Computed values

We ran r²SCAN with half a core hole on an O atom (of a hydroxyl; neighbours Ga at 1.92 Å (which has 5 O), Ga at 1.95 Å (4 O); H at 0.989 Å; 0.99 Å from the defect) at interstitial H (charge +1; as a hydroxyl; nearest metals Ga at 2.4 Å, Ga at 2.4 Å, Ga at 2.4 Å, Ga at 2.5 Å and Ga at 2.9 Å) in amorphous Ga-Zn oxide (Ga:Zn = 5:1) (1 eV broadening, energy scale calibrated to ZnO's measured peak) (remark: not checked against measurements; a learned potential made the glass) and found that its oxygen K-edge photoabsorption cross section at peak 1 of 2 is 0.68 Mb and its O K-edge XAS peak cross-section (peak 2 of 2) is 1.79 Mb.

We ran r2SCAN meta-GGA on Zn2SnO4 (P4122) with Ge on 3.12% of the Zn sites (7.7×10²⁰ cm⁻³) (periodic array of neutral dopants, site beside 6 O, at the undoped r2SCAN lattice, site symmetry 2, no spin-orbit coupling) (remark: not checked against measurements; another form is close in energy, and other methods may prefer it) and found that its E_F − E_C (rigid-band approximation, undoped host at the same electron concentration) is 1.380 eV and its Fermi-level density of states N(E_F) for the same number of electrons in rigid host bands is 2.2e+21 per eV per cm³.